DFT results

- Mo3Si (space group Pm-3n), interstitial B: RPBE (remark: not checked against measurements) defect formation energy relative to the lowest-energy B site at the Mo-rich limit where a native defect becomes spontaneous 3.24 eV, defect formation energy relative to the lowest-energy B site at the Si-rich limit where a native defect becomes spontaneous 1.55 eV, ΔEf relative to the most stable B site (midpoint chemical potentials) 1.94 eV
- TiSi₂ (titanium disilicide) (space group Fddd), off-center B on the Ti site, a < b < c: DFT-PBEsol (remark: not checked against measurements) defect formation energy relative to the lowest-energy B site at the Ti-rich limit where a native defect becomes spontaneous 4.64 eV, defect formation energy relative to the lowest-energy B site at the Si-rich limit where a native defect becomes spontaneous 1.11 eV, ΔEf relative to the most stable B site (midpoint chemical potentials) 2.88 eV